DFT results

We ran r²SCAN+SOC on hole carriers in α-quartz-type boron phosphate and found that its highest power factor normalised by the relaxation time at 600 K is 28 ×10¹⁰ W/(m K² s) and its highest power factor normalised by the relaxation time at 900 K is 29 ×10¹⁰ W/(m K² s).